Calculations on a neutral Sr vacancy in Sr2Zn2As3 in C2/m (site 4i at 0.23 0 0.84, Sr-rich) with r2SCAN meta-GGA yield a formation enthalpy of 3.2 eV.

With r2SCAN meta-GGA, we obtain for the (110) surface of PrFe4Sb12 in Im-3 (ending in half a plane of Sb over Fe2Sb2) an electron work function of 4.6 eV.